Computed values

Formula; Symmetry; Method; Result
Ni2CuGe4; R-3m; r²SCAN; "reflectance (λ = 450 nm) 59 %; reflectance (λ = 550 nm) 57 %; reflectance (λ = 633 nm) 61 %; reflectance (λ = 650 nm) 62 %"
orthorhombic LaRu2GeC; No. 63; r²SCAN; "C11 221 GPa; C12 114 GPa; C13 133 GPa; C22 298 GPa; C23 106 GPa; C33 254 GPa"
orthorhombic Ta2MnB2; No. 71; r²SCAN; ρ × λ (worst axis) 22.9 ×10⁻¹⁶ Ω m²
monoclinic Sr2CeCrO6; No. 14; r²SCAN+U; "energy above the hull (EAH) 71 meV atom⁻¹; mass density 5.68 g/cm^3"
orthorhombic Lu3GaSe2; No. 71; r²SCAN; "absorption cross section per unit volume of a small sphere in water from 400 to 700 nm 18 μm²/μm³; absorption cross section per unit volume of a small sphere in water from 700 to 1350 nm 8.0 μm²/μm³"
monoclinic K3CaPu2O6; No. 12; r²SCAN; magnetic moment 0.75 μB/atom
orthorhombic TbVB4; No. 55; r²SCAN; "CIELAB lightness 74; color coordinate a* 0.00; CIELAB yellow-blue coordinate b* 1; colour coordinate C* (CIELAB) 1"
monoclinic BiSc3S6; No. 11; r²SCAN+SOC; "SOC-induced valence-band spin splitting 0.00 meV; valence-band linear Rashba/Dresselhaus spin-splitting coefficient 0.00 eV Å; magnitude of the conduction-band spin splitting 0.00 meV; spin-splitting strength α in the conduction band 0.00 eV Å"
triclinic K2Cu3Ge5O14; No. 2; r²SCAN shifted to the HSE06 gap; "refractive index at 589 nm in a direction 18° from the b axis 1.70; refractive index n at 37° from [100] (λ = 589 nm) 1.81; refractive index at 43° from [001] at a wavelength of 589 nm 1.83"
Ca2FeO3Br; P4/nmm; r²SCAN+U+rVV10 shifted to the HSE06 gap; "lowest photon energy with direct absorption coefficient α_dir ≥ 1 μm⁻¹ 4.01 eV; computed energy difference ΔE (absorption onset minus band gap) 0.13 eV; lowest photon energy with direct absorption coefficient α_dir ≥ 10 μm⁻¹ 4.15 eV; coefficient of direct absorption for 589 nm light 0.00 per μm; ideal PCE at 0.5 μm absorber thickness (direct transitions only) 0.0 %"
CaMgCl4; P2/m; r²SCAN+rVV10; "hole effective mass at 2° from the a* axis 0.71 m_0; mh at 2° to [001] 4.1 m_0; m*h,b 4.8 m_0"
monoclinic NiPdS4; No. 15; r²SCAN+rVV10; B0 52 GPa